Compound & Space group & Case & Method & Remark & Result & measured \\
\hline
GaZr3O & Cmcm & B_i & DFT (r2SCAN) & - & interstitial boron binding energy -0.77 eV; relaxation volume of one B interstitial 9.2 Å³; B-induced change in net cell magnetic moment (one atom added) 0.00 Bohr magnetons & - \\
SrTeO3 & P21/m & - & HSE06 with spin-orbit coupling where it matters, at 300 K & - & n-type DOS effective mass m_d* at the HSE06 level 3.15 mₑ & - \\
Nb36NiSr5O96 & Pm & - & DFT (r2SCAN) & - & average volume per atom 13.0 Å³/atom & - \\
Ga2TeS2 & Cc & - & DFT (r2SCAN) & - & crystallographic density D_x 4.39 g/cm^3; energy relative to competing phases 76 meV per atom; cohesion energy 3.38 eV per atom & - \\
VLi7As4 & P42/nmc & - & DFT (r2SCAN) & - & average volume per atom 17.8 Å³/atom & - \\
HgZn4S5 & R3m & - & HSE06 with spin-orbit coupling where it matters, averaged at 300 K, over all directions & - & direction-averaged hole mass from HSE06 1.63 mₑ & - \\
pyrochlore Y2Ti2O7 & Fd-3m & (110) surface & DFT (r2SCAN) & - & surface energy γ 1.30 J/m^2 & - \\
Zn4Pd2Sr & P42/mnm & - & DFT (r2SCAN) & - & bulk modulus 89 GPa & - \\
Pd5B(10-2) slab & P21/c & - & DFT (r2SCAN) & - & surface energy γ 1.68 J/m^2 & - \\
ZnK6Se4 & P63mc & - & a fit to the RPA's screening (on r²SCAN's bands) & - & screening parameter μ 1.14 Å⁻¹ & - \\
Zn2SiSe4(211) slab & I-42m & - & r²SCAN+rVV10 & - & surface energy γ 0.57 J/m^2 & - \\
NbLaN2(103) slab & P4/nmm & - & DFT (r2SCAN) & perhaps lowered by a distortion & surface energy γ 1.03 J/m^2 & - \\
W2NbFeLi4O12 & P1 & - & r²SCAN+U & - & formation energy of a surface O vacancy 2.98 eV & - \\
ordered Mg0.5Zn0.5S & P-4m2 & - & r²SCAN+U, scaled to measurement & - & r²SCAN+U emission energy E_em of Mn²⁺ 2.26 eV & - \\
monoclinic TaCeO4 & - & - & DFT (r2SCAN) & - & shear modulus μ 61 GPa; elastic modulus (E) 161 GPa & - \\
α-Si3N4 & P31c & (11-20) surface & DFT (r2SCAN) & may be polar & surface energy γ 2.71 J/m^2 & Si3N4 (phase not stated): mean surface energy 1.8 J/m² (clean powder) \\